- (11-20)-oriented NaCuCl2 surface (P3m1), thickness t = 4.1 Å: PBE surface formation energy 0.1 J/m^2
- TiSnSe4 (P-3m1), neutral vacant Ti site, supercell size: 24 atoms: PBE+D3(BJ) density of states within about 0.4 eV of the Fermi energy 0.318 states/eV per atom
- GaAlN2 (P3m1), neutral Ga interstitial, supercell size: 32 atoms: PBEsol maximum atomic displacement in the host lattice 0.789 Å
- HfZrSi2 (P21/m): MACE-MPA-0 (machine-learned potential) isotropic shear modulus μ (Hill approximation) 102.6 GPa, E_VRH 251.2 GPa
- (11-20)-oriented CsCrS2 surface (R-3m), thickness t = 7.3 Å: PET-OMat-S (machine-learned potential) surface formation energy 0.2 J/m^2
- Sb2Se3 (Pnma), sheet, 2 layers: BLYP+D3 electron affinity (EA) 4.3 eV; vs experimental value: Sb2Se3 (Pnma): electron affinity 4.15 eV
- PtPdSi (F-43m): PBE bulk elastic modulus 185 GPa
- (11-20)-oriented InGaP2 surface (P3m1), thickness t = 8.0 Å: PBEsol+D3(BJ) ionization potential 5.4 eV
- (100)-oriented NbGeSb surface (P4/nmm), thickness t = 7.4 Å: PBE WF 4.4 eV
- MgIn2S4 (I41/amd): PBEsol lattice constant a 7.610 Å, c 10.75 Å
- Nb2P2SeS (Imm2): PBEsol atomic volume 16 A^3/atom
- Sc2NbVAl4Sb4 (C222): LDA (remark: doubtful: it includes the strain energy of another functional's geometry) formation energy -0.3 eV atom⁻¹
- In3GaP2As2 (Pm), neutral vacant As site (next to 1 Ga and 3 In), 32-atom supercell, elemental reference states: PBEsol formation energy E_f 1.8 eV
- CoFe, (11-20) thin film, ca. 9 Å thick, outermost iron exchanged for molybdenum: LDA density of states within about 0.2 eV of the Fermi energy 1.664 states/eV per atom, spin polarisation of the electronic states near the Fermi level 1.15 %, maximum local spin moment 1.531 μB
- Ge2SiN4 (Fd-3m), Sb substituting for Si, 1 in 8: PBEsol lattice constant a 8.136 Å, average distance from the impurity site to the 4 nearest atoms 1.993 Å, relative change in volume per atom 2.365 %
- Ga2Al2As3P (Pm), Si-for-As substitution (site 3 of 3), 8.33% Si doping: PBEsol lattice constant a 6.554 Å, lattice constant b 3.933 Å, c 6.864 Å, average distance from the impurity site to the 4 nearest atoms 2.400 Å, relative change in volume per atom -0.123 %
- LaBi2FeO6 (R3), Sn-for-Bi substitution (6-fold site), 1 in every 8 substituted: PBEsol total spin moment m_s of the cell 19 μB, maximum local spin moment 3.866 μB
- (001)-oriented TiTaSi4 surface (P2/c), thickness t = 6.2 Å: PBEsol density of states within about 0.2 eV of the Fermi energy 0.742 states/eV per atom
- LaAlGe (I41md), neutral vacant Ge site, 30-atom supercell, elemental reference states: MACE-MPA-0 (machine-learned potential) formation energy E_f 1.8 eV
- InAlAsBi (Pmm2), neutral Bi-on-Al antisite, 32-atom cell: PBEsol average outward movement of the atoms coordinating the defect site 0.296 Å, maximum atomic displacement in the host lattice 0.439 Å
- Ba2Li2CS (P-6m2), neutral vacant S site, supercell size: 24 atoms: r2SCAN average outward movement of the atoms coordinating the defect site -0.118 Å, maximum atomic displacement in the host lattice 0.118 Å
- Sc2AlN3 (P-3m1): PBE atomic volume 10 A^3/atom
- (010)-oriented Y2Sc3N5 surface (Immm), thickness t = 9.3 Å: PET-OMat-S (machine-learned potential) surface formation energy 1.0 J/m^2
- zinc-blende CuCl (F-43m), (110) surface, 13.4 Å film: PET-MAD-S 1.6 (machine-learned potential) (remark: doubtful: the cells may differ in a second way, such as a distortion that only some of them made, so their differences needn't come from the stated change) surface formation energy 0.0 J/m^2